Calculations on sodium at the indium position in ordered In0.25Al0.75P [P-43m] (ordered alloy) with DD-RSH-CAM yield a spectral width of the emission at room temperature (e⁻ capture, initial q = -1) of 0.32 eV.

Calculations on barium at the lithium position in trigonal LiNbO3 with DD-RSH-CAM (remark: this method missed its lab check on levels) yield an emission linewidth at room temperature for hole capture by the 0 charge state of 0.74 eV.

Calculations on palladium at the barium position in tetragonal BaTiO3 with hybrid DFT (HSE06) (remark: the perfect host is probably unstable at 0 K) yield a spectral width of the emission at room temperature (e⁻ capture, initial q = +1) of 0.68 eV.

With hybrid DFT (HSE06), we obtain for arsenic at the aluminum position in ordered Ga0.75Al0.25P [P-43m] (ordered alloy) a spectral width of the emission at room temperature (e⁻ capture, initial q = +2) of 0.28 eV.